{"formula": "SrZrPI", "sg": "R3m", "case": "(11-20) surface, 6.0 Å film", "xc": "DFT-r2SCAN", "surface energy [J/m2]": 0.61}
{"formula": "NiCu2Zn3", "sg": "P4/mmm", "case": "(101) surface, 10.4 Å film", "xc": "DFT-r2SCAN", "surface energy [J/m2]": 1.57}
{"formula": "TiMo2", "sg": "P-3m1", "case": "(0001) surface, 8.3 Å film", "xc": "EAM (force field)", "surface energy [J/m2]": 2.40}
{"formula": "MnPdS2", "sg": "R-3m", "case": "(10-10) face, thickness t = 4.5 Å", "xc": "DFT-PBEsol", "surface energy [J/m2]": 0.91}
{"formula": "yttrium monoaluminate", "sg": "Pmc2_1", "case": "(010) face, thickness t = 11.3 Å", "xc": "DFT-r2SCAN", "surface energy [J/m2]": 1.44}
{"formula": "ordered Cs0.5Rb0.5SbS2", "sg": "C2", "case": "(100) face, thickness t = 11.8 Å", "xc": "DFT-HSE06", "surface energy [J/m2]": 0.19}
{"formula": "MnP-type tungsten monophosphide", "case": "(010) face, thickness t = 6.5 Å", "xc": "DFT-HSE06", "remark": "doubtful: it includes the strain energy of another functional's geometry", "surface energy [J/m2]": 2.28}
{"formula": "Cu2HfSe3", "sg": "C2/m", "case": "(110) surface, 7.5 Å film", "xc": "DFT-PBEsol", "surface energy [J/m2]": 0.59}
{"formula": "NiSbSn", "sg": "R-3m", "case": "(0001) face, thickness t = 14.1 Å", "xc": "r2SCAN+rVV10", "remark": "doubtful: it includes the strain energy of another functional's geometry", "surface energy [J/m2]": 0.60}
{"formula": "Ni3Sr2", "sg": "Immm", "case": "(100) face, thickness t = 8.4 Å", "xc": "DFT-PBEsol", "surface energy [J/m2]": 0.98}
{"formula": "Ru3Ti5", "sg": "P4/mmm", "case": "(110) face, thickness t = 10.8 Å", "xc": "DFT-HSE06", "remark": "doubtful: it includes the strain energy of another functional's geometry", "surface energy [J/m2]": 2.49}
{"formula": "BrCaI2Rb", "sg": "P2_1/m", "case": "(010) face, thickness t = 6.9 Å", "xc": "PBEsol+D3(BJ)", "remark": "doubtful: it includes the strain energy of another functional's geometry", "surface energy [J/m2]": 0.39}